{"compound": "chalcopyrite silver aluminium diselenide", "method": "r²SCAN+rVV10", "theoretical density [g/cm3]": 5.01, "cohesive energy per atom [eV/atom]": 3.79, "lab value": "density = 5.07 g/cm³ (chalcopyrite, X-ray)"}